formula  symmetry  functional  remark  magnetic moment [μ_B/atom]
Cs2BaOsO6 (cesium barium osmium oxide)  Fm-3m  DFT (r2SCAN)  -  0.00
Mg4Ru7As6 (magnesium ruthenium arsenide)  Im-3m  DFT (PBE)  -  0.11
intermetallic Fe2NiIrPt  P4mm  DFT (r2SCAN)  the magnetic order is undecided  0.12
Cs2Li4Te2Se  I4/mmm  DFT (r2SCAN)  -  0.00
Rb2AgTmCl6 (rubidium silver thulium chloride)  Fm-3m  r2SCAN+rVV10  4f moments left out  0.00
SrCrHO2  Pmma  DFT (r2SCAN)  -  0.00
intermetallic Co2NiGa  P4/mmm  DFT (r2SCAN)  -  0.00
PbBiAuO2 (lead bismuth gold oxide)  Cmcm  r2SCAN+rVV10  -  0.00
TiO2 (titanium oxide)  Pmmn  r2SCAN+rVV10  -  0.00
Ag3Mo3F22 (silver molybdenum fluoride)  P4/m  r2SCAN+U  -  0.04
Ti6Si2B  P-62m  DFT (PBE)  -  0.00
Li2Ca2Cu3As3  P63/mmc  r2SCAN+rVV10  -  0.00
Mo3O3Cl11  Cm  DFT (r2SCAN)  the magnetic order is undecided  0.06
MnO (manganese oxide)  Pa-3  DFT (r2SCAN)  -  0.00
intermetallic Gd3MgAu4  Im-3m  r2SCAN+rVV10  the magnetic order is undecided  2.78
defect chalcopyrite CdGa2Te4  -  HSEsol  -  0.00
Tl3SrInTe3 (thallium strontium indium telluride)  Fmm2  r2SCAN+rVV10  -  0.00
CsVH3 (cesium vanadium hydride)  Ama2  r2SCAN+rVV10  -  0.00
LuThPd2  Amm2  DFT (PBEsol)  -  0.00
MnRhSi (manganese rhodium silicide)  Pnma  DFT (r2SCAN)  -  1.28
Cu2Fe(CN)4  C2/m  DFT (r2SCAN)  -  0.00
intermetallic ReOs  P-6m2  DFT (PBE)  -  0.00
Nb  Im-3m  DFT (r2SCAN)  -  0.00
EuSi2O2N2  Cmc21  DFT (r2SCAN)  the magnetic order is undecided  1.00
Co(OH)2  P-3m1  r2SCAN+rVV10  -  0.00
KU2O6  I4/mmm  r2SCAN+U  the magnetic order is undecided  0.11
intermetallic Zr3V5Co  Imma  DFT (r2SCAN)  the magnetic order is undecided  0.15
W3P  I-42m  DFT (r2SCAN)  -  0.00
EuBeF4 (europium beryllium fluoride)  Cmcm  DFT (PBE)  -  1.17
Dy4N2Se3  C2/m  DFT (r2SCAN)  4f moments left out  0.00
Yb3SbN  Pm-3m  DFT (PBE)  -  0.00
TlAc2CuSe4 (thallium actinium copper selenide)  I-42d  r2SCAN+rVV10  -  0.00